DFT results

RaPdH3 [I4/mcm] was studied in r²SCAN, where its formation energy equals -0.5 eV/atom.
Within r²SCAN, TiBi2O5 [Cmc2_1] is found to have a formation energy of -2.1 eV/atom.
Within HSE, AlBaSiH [P3m1] is found to have a formation energy of -0.5 eV/atom.
Within PBE+D3, BiBa2SbI2 [P-4m2] is found to have a formation energy of -1.3 eV/atom.
CoMoB4 [P-6m2] was studied in r²SCAN, where its formation energy equals -0.2 eV/atom.
Within GGA-PBEsol, Ga3CuY [I4mm] is found to have a formation energy of -0.5 eV/atom.
ScRh4Ir [C2/m] was studied in r²SCAN, where its formation energy equals -0.5 eV/atom.
Within r²SCAN, Cs3TlTe2O6 [P3] is found to have a formation energy of -1.4 eV/atom.
MnHfB4 [Cmmm] was studied in GGA-PBE, where its formation energy equals -0.7 eV/atom.
Within r²SCAN, KTaN2 [I-42d] is found to have a formation energy of -1.1 eV/atom.
SnF3 [R-3] was studied in r2SCAN+rVV10, where its formation energy equals -2.6 eV/atom.
Pd5MgSi [P4/mmm] was studied in r²SCAN, where its formation energy equals -0.6 eV/atom.
AgLuS2 [I4_1md] was studied in r²SCAN, where its formation energy equals -1.5 eV/atom.
Li3MgPd2Ge2 [R-3m] was studied in r²SCAN, where its formation energy equals -0.5 eV/atom.
Within r²SCAN, Mo4P3Se [P-6m2] is found to have a formation energy of -0.5 eV/atom.
KHoTi2O6 [Cmmm] was studied in r²SCAN, where its formation energy equals -3.3 eV/atom.
MgLuCsS3 [Cmcm] was studied in r²SCAN, where its formation energy equals -1.9 eV/atom.
Ho5O7Cl [R-3m] was studied in r2SCAN+D4, where its formation energy equals -3.8 eV/atom.
Within r²SCAN, FeSbO4 [Cmmm] is found to have a formation energy of -1.6 eV/atom.
Within r2SCAN+rVV10, BiCa2TlS4 [Cmmm] is found to have a formation energy of -1.5 eV/atom.
Within r²SCAN, SrNi4Si [P-6m2] is found to have a formation energy of -0.2 eV/atom.
Within GGA-PBEsol, TiZrBa2O6 [Fm-3m] is found to have a formation energy of -3.3 eV/atom.
Li2SiF6 [P-31m] was studied in r²SCAN, where its formation energy equals -3.4 eV/atom. When Li2SiF6 (P321) is measured, the formation enthalpy is -688.1 kcal/mol, or -3.315 eV/atom (298 K).
Within r²SCAN, AuNaSi [Imm2] is found to have a formation energy of -0.3 eV/atom.